Simulation summary

According to DFT-LDA, Ge8SSe6Te (P1, no. 1) has a calculated energy gap between occupied and unoccupied states of 0.058 eV.